Computed values

* SrV2O5 (#59), (001)-oriented surface, terminated by 2 O over Sr: r2SCAN+U outward relaxation of surface O atoms relative to the slab center 0.03 Å
* C15 HfFe2 (#227), (100)-oriented surface, terminated by a half-occupied layer of Hf over 2 Fe: r2SCAN meta-GGA outward relaxation of surface Hf atoms relative to the slab center -0.22 Å
* YScSb (#129), (100)-oriented surface, terminated by YScSb over YScSb: r2SCAN meta-GGA outward relaxation of surface Y atoms relative to the slab center -0.04 Å, outward relaxation of surface Sc atoms relative to the slab center 0.06 Å, outward relaxation of surface Sb atoms relative to the slab center -0.01 Å
* Nb4NiSi (#124), (101)-oriented surface, terminated by 2 Nb over NiSi: r2SCAN meta-GGA outward relaxation of surface Nb atoms relative to the slab center -0.21 Å
* Ca3AuN (Pm-3m), (110) surface, ending in half a plane of Ca over CaAuN: r2SCAN meta-GGA outward relaxation of surface Ca atoms relative to the slab center -0.35 Å
* C10H10N8Ni (#2), (110)-oriented surface, terminated by H over a half-occupied layer of C6H4N6, C, HN, C, H, Ni, H, N, CHN, H, CH, C3HN2, C3HN2, CH, H, CHN, N, H, Ni, H, C, HN, C, H, C6H4N6, H, C and N: r2SCAN+rVV10 outward relaxation of surface H atoms relative to the slab center -0.30 Å
* tetragonal CaWO4, (001)-oriented surface, terminated by 2 O over CaW: r2SCAN meta-GGA outward relaxation of surface O atoms relative to the slab center -0.05 Å
* LiBa2N (P42/nmc), (110) surface, ending in Ba over N: r2SCAN+rVV10 outward relaxation of surface Ba atoms relative to the slab center 0.17 Å
* TiP2O6F2 (#164), (0001)-oriented surface, terminated by F over P: r2SCAN+rVV10 outward relaxation of surface F atoms relative to the slab center 0.01 Å
* schafarzikite-type NiSb2O4, (100)-oriented surface, terminated by SbO2 (out of Sb2O2) over Sb (out of Sb2O2) and O: r2SCAN+U outward relaxation of surface O atoms relative to the slab center 0.29 Å, outward relaxation of surface Sb atoms relative to the slab center 0.13 Å
* ZnB3O4(OH)3 (#14), (010)-oriented surface, terminated by B over OH: r2SCAN meta-GGA outward relaxation of surface B atoms relative to the slab center -0.51 Å
* Gd2Tl (#194), (10-10)-oriented surface, terminated by a half-occupied layer of Gd over GdTl: r2SCAN meta-GGA outward relaxation of surface Gd atoms relative to the slab center -0.24 Å